DFT results

At the LDA level, CaCoSb2 in P4/nmm (at 2 GPa) (remark: doubtful: differences from other cells or methods may come from unequal k-meshes, smearings or other settings) shows a magnetocrystalline anisotropy energy E_MCA (positive favors an easy axis) of 0.009 meV per atom and a volumetric magnetocrystalline anisotropy Kmc (positive for easy axis, negative for easy plane) of 0.068 MJ/m³.
According to LDA, CrPt5P in P4/mmm (remark: doubtful) has a magnetocrystalline anisotropy energy E_MCA (positive favors an easy axis) of -0.295 meV per atom and a volumetric magnetocrystalline anisotropy Kmc (positive for easy axis, negative for easy plane) of -3.266 MJ/m³.
At the LDA level, CaFeSb2 in P4/nmm (at 3 GPa) (remark: doubtful) shows a magnetocrystalline anisotropy energy E_MCA (positive favors an easy axis) of -0.039 meV per atom.
At the LDA level, FePt2Zn in P4/mmm (remark: doubtful) shows a magnetocrystalline anisotropy energy E_MCA (positive favors an easy axis) of 0.189 meV per atom and a volumetric magnetocrystalline anisotropy Kmc (positive for easy axis, negative for easy plane) of 2.205 MJ/m³.
According to PBEsol, FePdS2 in P-6m2 (at 4 GPa) (remark: doubtful) has a magnetocrystalline anisotropy energy E_MCA (positive favors an easy axis) of -0.034 meV per atom.
According to PBEsol, Co2PtPd in P4/mmm (remark: doubtful) has a magnetocrystalline anisotropy energy E_MCA (positive favors an easy axis) of 0.334 meV per atom and a volumetric magnetocrystalline anisotropy Kmc (positive for easy axis, negative for easy plane) of 4.177 MJ/m³.
According to SOGGA, TaCo in Pm-3m (-3% biaxial strain in the (001) plane) (remark: not the ground state; doubtful) has a magnetocrystalline anisotropy energy E_MCA (positive favors an easy axis) of 0.442 meV per atom and a volumetric magnetocrystalline anisotropy Kmc (positive for easy axis, negative for easy plane) of 5.103 MJ/m³.
According to LDA, FeRh3Al2 in P4/mmm (-2.4% biaxial strain in the (001) plane, other dimensions held) (remark: doubtful: differences from other cells or methods may come from unequal k-meshes, smearings or other settings) has a magnetocrystalline anisotropy energy E_MCA (positive favors an easy axis) of 0.017 meV per atom and a volumetric magnetocrystalline anisotropy Kmc (positive for easy axis, negative for easy plane) of 0.217 MJ/m³.
According to PBEsol, CrRh2Pb in I4/mmm (remark: doubtful) has a magnetocrystalline anisotropy energy E_MCA (positive favors an easy axis) of -0.069 meV per atom and a volumetric magnetocrystalline anisotropy Kmc (positive for easy axis, negative for easy plane) of -0.713 MJ/m³.
At the PBEsol level, WCo3 in P-6m2 (remark: doubtful) shows a magnetocrystalline anisotropy energy E_MCA (positive favors an easy axis) of 0.405 meV per atom and a volumetric magnetocrystalline anisotropy Kmc (positive for easy axis, negative for easy plane) of 5.437 MJ/m³.
At the PBEsol level, Co2PtCu in Pmmm shows a magnetocrystalline anisotropy energy E_MCA (positive favors an easy axis) of 0.284 meV per atom, a volumetric magnetocrystalline anisotropy Kmc (positive for easy axis, negative for easy plane) of 3.805 MJ/m³, an orbital magnetic moment μL of the most magnetic species of 0.082 μB, a Hill-averaged Poisson ratio of 0.304, a polycrystalline longitudinal sound velocity of 5.240 km/s and a transverse sound velocity vt of the polycrystalline aggregate of 2.782 km/s.
At the PBEsol level, Mn2IrNi3Ga2 in P-4m2 (remark: doubtful) shows a magnetocrystalline anisotropy energy E_MCA (positive favors an easy axis) of 0.034 meV per atom and a volumetric magnetocrystalline anisotropy Kmc (positive for easy axis, negative for easy plane) of 0.442 MJ/m³.
At the PBEsol level, Mn2AlGa in P4/mmm (remark: doubtful) shows a magnetocrystalline anisotropy energy E_MCA (positive favors an easy axis) of -0.084 meV per atom and a volumetric magnetocrystalline anisotropy Kmc (positive for easy axis, negative for easy plane) of -1.086 MJ/m³.
At the optPBE-vdW level, CoCu3 in Cmmm (remark: doubtful) shows a magnetocrystalline anisotropy energy E_MCA (positive favors an easy axis) of 0.060 meV per atom and a volumetric magnetocrystalline anisotropy Kmc (positive for easy axis, negative for easy plane) of 0.870 MJ/m³.
At the PBEsol level, L12 PtCo3 (-1.6% biaxial strain in the (110) plane) (remark: doubtful) shows a magnetocrystalline anisotropy energy E_MCA (positive favors an easy axis) of 0.080 meV per atom and a volumetric magnetocrystalline anisotropy Kmc (positive for easy axis, negative for easy plane) of 1.120 MJ/m³. When unstrained PtCo3 (phase not stated) is measured, the magnetic anisotropy constant is 2 MJ/m³ (298 K).
According to PBEsol, Mn2FePtNi2 in P4mm (remark: doubtful) has a magnetocrystalline anisotropy energy E_MCA (positive favors an easy axis) of 0.414 meV per atom and a volumetric magnetocrystalline anisotropy Kmc (positive for easy axis, negative for easy plane) of 5.373 MJ/m³.
According to PBEsol, Co2Pt in Cmcm (-3.6% uniaxial strain along [100]) (remark: doubtful) has a magnetocrystalline anisotropy energy E_MCA (positive favors an easy axis) of 0.483 meV per atom and a volumetric magnetocrystalline anisotropy Kmc (positive for easy axis, negative for easy plane) of 6.475 MJ/m³.
According to LDA, Fe2WCSn in P4/mmm (-1% biaxial strain in the (001) plane) (remark: doubtful) has a magnetocrystalline anisotropy energy E_MCA (positive favors an easy axis) of -0.011 meV per atom, a volumetric magnetocrystalline anisotropy Kmc (positive for easy axis, negative for easy plane) of -0.145 MJ/m³, an orbital magnetic moment μL of the most magnetic species of 0.059 μB, an energy difference ΔE with respect to the unstrained lattice of 3.273 meV per atom and a ⟨σ∥⟩ (tension positive) of -3.713 GPa.
According to PBEsol, Pt4AuNi5 in P4/mmm (remark: doubtful) has a magnetocrystalline anisotropy energy E_MCA (positive favors an easy axis) of 0.457 meV per atom and a volumetric magnetocrystalline anisotropy Kmc (positive for easy axis, negative for easy plane) of 5.634 MJ/m³.
At the PBEsol level, PtPd3Co4 in I4/mmm (remark: doubtful) shows a magnetocrystalline anisotropy energy E_MCA (positive favors an easy axis) of 0.157 meV per atom and a volumetric magnetocrystalline anisotropy Kmc (positive for easy axis, negative for easy plane) of 1.972 MJ/m³.
At the LDA level, CoPt2Cu3 in Pmmm (remark: doubtful) shows a magnetocrystalline anisotropy energy E_MCA (positive favors an easy axis) of 0.029 meV per atom and a volumetric magnetocrystalline anisotropy Kmc (positive for easy axis, negative for easy plane) of 0.377 MJ/m³.
According to PBEsol, Co2NiPd in P4/nmm (remark: doubtful) has a magnetocrystalline anisotropy energy E_MCA (positive favors an easy axis) of -0.023 meV per atom and a volumetric magnetocrystalline anisotropy Kmc (positive for easy axis, negative for easy plane) of -0.323 MJ/m³.
At the PBEsol level, Ru3CoNi4 in P4/mmm (remark: doubtful) shows a magnetocrystalline anisotropy energy E_MCA (positive favors an easy axis) of 0.017 meV per atom and a volumetric magnetocrystalline anisotropy Kmc (positive for easy axis, negative for easy plane) of 0.229 MJ/m³.
According to PBEsol, Mn2Zr2CSn2 in I4/mmm (remark: doubtful) has a magnetocrystalline anisotropy energy E_MCA (positive favors an easy axis) of 0.058 meV per atom.
At the PBEsol level, IrNi5 in P-62m (-1.5% biaxial strain in the (0001) plane) (remark: doubtful) shows a magnetocrystalline anisotropy energy E_MCA (positive favors an easy axis) of 0.586 meV per atom and a volumetric magnetocrystalline anisotropy Kmc (positive for easy axis, negative for easy plane) of 8.596 MJ/m³.
According to PBEsol, Fe5Ir in P4/mmm (remark: doubtful) has a magnetocrystalline anisotropy energy E_MCA (positive favors an easy axis) of -0.101 meV per atom and a volumetric magnetocrystalline anisotropy Kmc (positive for easy axis, negative for easy plane) of -1.400 MJ/m³.
According to PBEsol, FeIr2Zn in P4/mmm (+2% biaxial strain in the (001) plane) (remark: doubtful) has a magnetocrystalline anisotropy energy E_MCA (positive favors an easy axis) of -0.474 meV per atom and a volumetric magnetocrystalline anisotropy Kmc (positive for easy axis, negative for easy plane) of -5.718 MJ/m³.
According to LDA, CrIr7 in Fm-3m (+3% biaxial strain in the (111) plane, other dimensions held) (remark: doubtful) has a magnetocrystalline anisotropy energy E_MCA (positive favors an easy axis) of 0.019 meV per atom.
At the LDA level, Fe3PtNi2 in P3m1 (remark: doubtful) shows a magnetocrystalline anisotropy energy E_MCA (positive favors an easy axis) of 0.257 meV per atom and a volumetric magnetocrystalline anisotropy Kmc (positive for easy axis, negative for easy plane) of 3.571 MJ/m³.
At the PBEsol level, CoAg in R-3m (at 2 GPa) (remark: doubtful) shows a magnetocrystalline anisotropy energy E_MCA (positive favors an easy axis) of -0.099 meV per atom and a volumetric magnetocrystalline anisotropy Kmc (positive for easy axis, negative for easy plane) of -1.174 MJ/m³.
According to WC, CoPt2Fe in P4/mmm (remark: doubtful) has a magnetocrystalline anisotropy energy E_MCA (positive favors an easy axis) of 0.857 meV per atom and a volumetric magnetocrystalline anisotropy Kmc (positive for easy axis, negative for easy plane) of 10.30 MJ/m³.
At the PBEsol level, Fe4IrMnSi2 in P-4m2 (remark: doubtful) shows a magnetocrystalline anisotropy energy E_MCA (positive favors an easy axis) of -0.164 meV per atom and a volumetric magnetocrystalline anisotropy Kmc (positive for easy axis, negative for easy plane) of -2.332 MJ/m³.